scalar-relativistic r2SCAN run on free pair of neutral germanium and bromine atoms, spin-polarized (unrestricted), lowest state found finished: net number of unpaired spins at a separation of 0.6 Å = 3, net number of unpaired spins at a separation of 0.7 Å = 1, net number of unpaired spins at a separation of 0.8 Å = 1, net number of unpaired spins at a separation of 0.9 Å = 1, net number of unpaired spins at a separation of 1 Å = 1, net number of unpaired spins at a separation of 1.1 Å = 1
scalar-relativistic r2SCAN run on an isolated pair of neutral Xe atoms, lowest electronic state found, spin-unrestricted finished: net number of unpaired spins at a separation of 0.9 Å = 2, net number of unpaired spins at a separation of 1 Å = 2, net number of unpaired spins at a separation of 1.1 Å = 2, net number of unpaired spins at a separation of 1.2 Å = 2, net number of unpaired spins at a separation of 1.3 Å = 2, net number of unpaired spins at a separation of 1.4 Å = 2
scalar-relativistic r2SCAN run on free pair of neutral aluminum and technetium atoms, spin-polarized (unrestricted), lowest state found (remark: spin-contaminated, so the true ground state's may differ) finished: net number of unpaired spins at a separation of 0.7 Å = 0.00, net number of unpaired spins at a separation of 0.8 Å = 0.00, net number of unpaired spins at a separation of 2.2 Å = 4
scalar-relativistic r2SCAN run on free pair of neutral silver and cesium atoms, spin-polarized (unrestricted), lowest state found finished: net number of unpaired spins at a separation of 0.35 Å = 0.00, net number of unpaired spins at a separation of 0.4 Å = 0.00, net number of unpaired spins at a separation of 0.45 Å = 0.00, net number of unpaired spins at a separation of 0.5 Å = 0.00, net number of unpaired spins at a separation of 0.7 Å = 4, net number of unpaired spins at a separation of 0.8 Å = 2
scalar-relativistic ωB97M-V run on free pair of neutral argon and lead atoms, spin-polarized (unrestricted), lowest state found (remark: unlike r2SCAN's) finished: net number of unpaired spins at a separation of 0.6 Å = 2
scalar-relativistic MP2 run on an isolated pair of neutral Ca and Sn atoms, lowest electronic state found, spin-unrestricted (remark: unlike r2SCAN's) finished: net number of unpaired spins at a separation of 1.1 Å = 0.00
scalar-relativistic MP2 run on free pair of neutral aluminum and cobalt atoms, spin-polarized (unrestricted), lowest state found (remark: less sure, as one determinant describes the pair poorly; unlike r2SCAN's) finished: net number of unpaired spins at a separation of 1.8 Å = 0.00
scalar-relativistic r2SCAN run on an isolated pair of neutral K and Sc atoms, lowest electronic state found, spin-unrestricted finished: net number of unpaired spins at a separation of 1.2 Å = 2, net number of unpaired spins at a separation of 1.3 Å = 2, net number of unpaired spins at a separation of 1.4 Å = 2, net number of unpaired spins at a separation of 1.5 Å = 2, net number of unpaired spins at a separation of 1.6 Å = 2, net number of unpaired spins at a separation of 1.8 Å = 2
scalar-relativistic r2SCAN run on free pair of neutral gallium and cadmium atoms, spin-polarized (unrestricted), lowest state found finished: net number of unpaired spins at a separation of 1.3 Å = 3, net number of unpaired spins at a separation of 1.4 Å = 3, net number of unpaired spins at a separation of 1.5 Å = 1, net number of unpaired spins at a separation of 1.6 Å = 1, net number of unpaired spins at a separation of 1.8 Å = 1, net number of unpaired spins at a separation of 2 Å = 1
scalar-relativistic r2SCAN run on free pair of neutral nitrogen and bismuth atoms, spin-polarized (unrestricted), lowest state found finished: net number of unpaired spins at a separation of 1.8 Å = 0.00
scalar-relativistic CCSD(T) run on free pair of neutral potassium and tellurium atoms, spin-polarized (unrestricted), lowest state found (remark: unlike r2SCAN's) finished: net number of unpaired spins at a separation of 0.25 Å = 3
scalar-relativistic r2SCAN run on free pair of neutral chromium and palladium atoms, spin-polarized (unrestricted), lowest state found finished: net number of unpaired spins at a separation of 0.6 Å = 2, net number of unpaired spins at a separation of 0.7 Å = 4, net number of unpaired spins at a separation of 0.8 Å = 4, net number of unpaired spins at a separation of 0.9 Å = 4, net number of unpaired spins at a separation of 1 Å = 4, net number of unpaired spins at a separation of 1.2 Å = 2
scalar-relativistic r2SCAN run on a free neutral Te atom, lowest spin-unrestricted state found finished: net number of unpaired spins = 2, highest occupied orbital energy = -5.50 eV
scalar-relativistic r2SCAN run on free pair of neutral titanium and zinc atoms, spin-polarized (unrestricted), lowest state found finished: net number of unpaired spins at a separation of 0.5 Å = 2, net number of unpaired spins at a separation of 0.6 Å = 4, net number of unpaired spins at a separation of 0.7 Å = 4, net number of unpaired spins at a separation of 0.8 Å = 4, net number of unpaired spins at a separation of 0.9 Å = 4, net number of unpaired spins at a separation of 1 Å = 4
scalar-relativistic r2SCAN run on an isolated pair of neutral Ar and Hf atoms, lowest electronic state found, spin-unrestricted finished: net number of unpaired spins at a separation of 0.3 Å = 2, net number of unpaired spins at a separation of 0.35 Å = 2, net number of unpaired spins at a separation of 0.4 Å = 2, net number of unpaired spins at a separation of 0.45 Å = 0.00, net number of unpaired spins at a separation of 0.5 Å = 0.00, net number of unpaired spins at a separation of 0.6 Å = 0.00
scalar-relativistic ωB97M-V run on free pair of neutral molybdenum and indium atoms, spin-polarized (unrestricted), lowest state found (remark: unlike r2SCAN's) finished: net number of unpaired spins at a separation of 2 Å = 3